According to DFT-r2SCAN, monoclinic Co$_2$Ni$_3$Pt$_3$Al$_4$ (space group Pc) (superlattice with a 2 + 2 repeat) (remark: doubtful: it includes the strain energy of another functional's geometry) has a formation energy of -0.47 eV per atom.

According to DFT-PBEsol, antiperovskite Ba$_3$SnO has a formation energy of -1.51 eV per atom.

According to DFT-r2SCAN, L12 Pt$_3$Ag has a formation energy of 0.00 eV per atom.

At the DFT-r2SCAN level, TiIrRhZn (space group F-43m) shows a formation energy of -0.84 eV per atom.

According to r2SCAN+rVV10, orthorhombic BaPt$_2$CuAgAu (space group Cccm) (superlattice with a 1 + 1 repeat) has a formation energy of -0.36 eV per atom.

At the optPBE-vdW level, orthorhombic BeMgCdSSe$_2$ (space group Pmn2$_1$) (superlattice with a 2 + 2 repeat) (remark: doubtful: it includes the strain energy of another functional's geometry) shows a formation energy of -0.94 eV per atom.

At the DFT-HSE06 level, tetragonal CaYPd$_4$Si$_2$P$_2$ (space group P4mm) (superlattice with a 1 + 1 repeat) (remark: doubtful: it includes the strain energy of another functional's geometry) shows a formation energy of -1.05 eV per atom.

According to DFT-PBEsol, tetragonal Pd$_2$Pt$_2$NiCu$_3$ (space group P4/mmm) (superlattice with a 2 + 2 repeat) has a formation energy of -0.09 eV per atom.

According to DFT-PBEsol, trigonal VMoWSi$_3$C$_6$ (space group P3m1) (superlattice with a 2 + 2 repeat) has a formation energy of 0.19 eV per atom.

At the DFT-r2SCAN level, tetragonal BaPbZn$_2$Sb$_2$F$_2$ (space group P4mm) (superlattice with a 1 + 1 repeat) shows a formation energy of -1.48 eV per atom.

At the DFT-PBEsol level, MgCdAt4 (space group I-4) (3 + 3 superlattice) shows a formation energy of -0.76 eV per atom.

According to DFT-PBEsol, monoclinic ScInNb$_2$O$_8$ (space group P2) (superlattice with a 1 + 1 repeat) has a formation energy of -2.66 eV per atom.